DFT results

HSE06 run on Au5Co (110) surface (space group P4/mmm), d_slab = 8.1 Å finished: work function φ = 4.88 eV
r2SCAN run on CuLa2NiPd (010) surface (space group P21/m), d_slab = 14.5 Å finished: work function φ = 3.00 eV
PBEsol run on rock salt AmP (110) surface, d_slab = 11.9 Å finished: work function φ = 3.29 eV
HSE03 run on MgLaSc2Pd4 (space group R-3m), (11-20) surface, 11.4 Å film finished: work function φ = 3.55 eV
vdW-DF3-opt1 run on BiHfMg (100) surface (space group P4/nmm), d_slab = 4.3 Å finished: work function φ = 4.03 eV
r2SCAN run on FeIrLaSi2 (100) surface (space group I-4m2), d_slab = 10.2 Å (remark: doubtful) finished: work function φ = 3.80 eV
r2SCAN+SOC run on NZr2 (001) surface (space group I41/amd), d_slab = 7.1 Å finished: work function φ = 3.25 eV
HSE06 run on CoSn4 (space group I41/acd), (110) surface, 6.5 Å film finished: work function φ = 4.36 eV
HSE12s run on NbMoSi (space group Pnma), (001) surface, 8.0 Å film finished: work function φ = 4.55 eV
HSE06 run on GePtRu3Si3, thin (110)-oriented layer, around 11 angstroms thick, outermost silicon swapped out for gallium finished: work function φ = 4.78 eV
PBEsol run on In2S5Zn2, neutral Zn vacancy (site 2 of 2) in a sheet, supercell of 36 atoms (remark: doubtful) finished: work function φ = 6.76 eV
HSE06 run on In2OSc6 (111) surface (space group Fm-3m), d_slab = 10.3 Å finished: work function φ = 3.89 eV
PBEsol run on CoIrSiTi (110) surface (space group F-43m), d_slab = 10.4 Å (remark: not the ground state) finished: work function φ = 4.47 eV
LDA run on Ag5Al (010) surface (space group Cmmm), d_slab = 18.1 Å finished: work function φ = 4.65 eV
LDA run on Mo8Nb (110) surface (space group I4/mmm), d_slab = 20.0 Å finished: work function φ = 4.46 eV
HSE06 run on Pd6SnTe2 (space group P-62m), (10-10) surface, 12.9 Å film finished: work function φ = 4.62 eV
r2SCAN+rVV10+SOC run on PSb2Y3 (100) surface (space group I4/mmm), d_slab = 8.4 Å finished: work function φ = 3.82 eV
MS-B86bl run on Ag2LaMg (11-20) surface (space group P63/mmc), d_slab = 9.6 Å finished: work function φ = 3.17 eV
HSE06 run on NbNi (110) surface (space group P4/mmm), d_slab = 13.4 Å finished: work function φ = 4.03 eV
PBEsol run on AgCuSr, thin (11-20)-oriented layer, around 11 angstroms thick, outermost silver swapped out for gold finished: work function φ = 3.22 eV
LDA run on AsGa3NSb (100) surface (space group Imm2), d_slab = 11.2 Å finished: work function φ = 4.65 eV
HISS run on MgSc2Zn (space group P4/mmm), (110) surface, 7.0 Å film finished: work function φ = 3.70 eV
LDA run on BaNi3 (11-20) surface (space group R-3m), d_slab = 8.1 Å finished: work function φ = 2.51 eV
SG4 run on Cu3Pd2Y2 (100) surface (space group C2/m), d_slab = 8.9 Å finished: work function φ = 3.24 eV